Formula	Method	Result
Σ11(332) grain boundary in Mo with O in hole 2 and O in hole 3 and O for its roomy atom	r2SCAN (relaxing)	segregation energy per defect -2.00 eV; excess volume 1.24 Å; specific resistance 1.483 fΩ m²
P substituting for Si in atomic layer 1 of the interface between amorphous Ti0.50Si0.50 and Si (site 1, coordinated by 3 Ti and 3 Si, sample 7)	PET-MAD (a learned potential, unrelaxed)	segregation energy from the bulk -0.579 eV
atomic oxygen on the Ru(0001) surface following a 1 L O2 exposure at 350 K	the mean of r2SCAN and BEEF-vdW	adsorption energy of the last O atoms -2.87 eV; mean O adsorption energy -2.85 eV
Ru (10-13) GB with O segregated to interstices 1 and 3 and C to interstice 2	PET-MAD (a learned potential)	segregation energy per defect -1.16 eV; boundary energy -1.88 J/m²; excess volume 1.02 Å